Computed values

Task: estimate the DFT-r2SCAN result for the Ba-Cu compound Ba4Cu3 in C2/m, No. 12.
Answer: mean bond length at the Cu site for 6-fold coordination 3.084 angstrom

Q: What does DFT-PBEsol give for BaYCuSe3 in P21/m?
A: The mean bond length at the Cu site for 6-fold coordination is 2.577 angstrom.

Q: What does DFT-PBEsol give for Na4CuAgCl6 (sodium copper silver chloride) in Cmmm, No. 65?
A: The mean bond length at the Cu site for 6-fold coordination is 2.630 angstrom.